Computed values

Compound & Space group & Method & ΔE_f [eV atom⁻¹] \\
\hline
Ga₂SbSe & P4/mmm, No. 123 & HSE06 hybrid DFT & -0.2 \\
Bi₂S₄Sr & R3̄m, No. 166 & r2SCAN+rVV10 & -1.1 \\